Computed values

HSE06 on r²SCAN geometries predicts that an O atom (bonded to 1 In, 1 Ga and 1 Zn at 1.84 to 2.14 Å) in amorphous In-Ga-Zn-O (In:Ga:Zn = 2:2:1) (defect-free, quenched sample 2) (remark: such values missed their lab check; a learned potential made the glass) has a quadrupole coupling C_Q of ¹⁷O of 4.90 MHz.

PBEsol ΔSCF on r²SCAN+rVV10 geometries gives an F atom (bonded to W; one of 4 alike) of intact adsorbed WF6 on Mo(110) with half a monolayer of O adsorbed at three-fold hollows in a (2×1) pattern (coverage 0.89 per nm²) (remark: not checked against measurements) a core-level F 1s binding-energy shift (relative to F bonded to W in gaseous WF6, after adding the adsorbate-free surface's work function) of -3.81 eV.

detailed balance with unit sticking on rev-vdW-DF2 gives Al(CH3)ClI adsorbed on Al-terminated Al3Ta(110) (remark: this method missed its lab check on binding energies) a log10 of the desorption rate constant in s⁻¹ (200 °C) of -4.0, a log10 of the desorption rate constant in s⁻¹ (300 °C) of -0.2 and a log10 of the desorption rate constant in s⁻¹ (400 °C) of 2.3.

PBE0-D3(BJ)//ωB97X-D3(BJ) predicts that the gas-phase dissociative electron attachment e⁻ + AlF3(py) → AlF2(py) + F⁻ (py: pyridine) (remark: not checked against measurements) has a thermochemical threshold energy at 0 K of 3.65 eV.

r2SCAN meta-GGA gives an O atom (bonded to 1 In, 1 Ga and 2 Zn; 2.92 Å from the defect) at interstitial H (charge -1; as H on metal; nearest metals Zn at 1.7 Å, In at 1.8 Å, Ga at 2.8 Å, In at 3.2 Å and Zn at 3.2 Å) in amorphous In-Ga-Zn-O (In:Ga:Zn = 1:3:2) (remark: such values missed their lab check; a learned potential made the glass; the structure isn't a minimum in HSE06; usually not the lowest form at this charge) a quadrupole coupling C_Q of ¹⁷O of -3.54 MHz and a field-gradient asymmetry η of 0.61.

RPBE//r²SCAN+rVV10 gives the removal of one surface atom as GeO(g) on Si$_{0.5}$Ge$_{0.5}$(100) with 1.6 O atoms per nm² adsorbed onto its 2×1 phase of doubly H-occupied dimers (one H on each atom) (1.23 nm² cell) (remark: not checked against measurements; a rebuilt layer, which a real surface needn't reach; an upper bound; one random arrangement of the alloy) a removal energy (at the easiest site found, with any ligands taken from the surface) of 3.72 eV.

RPA@PBEsol//r²SCAN+rVV10 predicts that HfCl4 adsorbed on TiN(111), with a full layer of O in the places of the next N, and H on one O in three (coverage 1.08 per nm², intact) (remark: not checked against measurements; an idealized termination) has an adsorption energy (negative if bound) of -1.15 eV.

r2SCAN meta-GGA gives a C-on-O substitution complexed with a Ca-on-Hf substitution (CO–CaHf) in baddeleyite-type hafnium oxide (charge +2, at a 3-fold site of O, C1 symmetry) a mean distance from C to 2 O neighbours (for the defect's C) of 1.313 Å and a net spin moment of 0 μB.